First-principles data

| formula | space group | theory | result |
|---|---|---|---|
| HfIr6Si4 | P-6m2, no. 187 | r2SCAN | bulk modulus B0 276 GPa |
| Rb3Li2CuF9 | P-3m1, no. 164 | r2SCAN | volume 14.2 Å3/atom |
| ThSc2 | R-3m, no. 166 | r2SCAN | ε2^inter(0.5 eV) 88; ε2^inter(0.75 eV) 54; ε2^inter(1 eV) 46; ε2^inter(1.25 eV) 38; ε2^inter(1.5 eV) 30; ε2^inter(2 eV) 31 |
| Mg5BiSb2 | Immm, no. 71 | r2SCAN+rVV10 | electronic DOS at the Fermi energy 0.21 per eV per atom |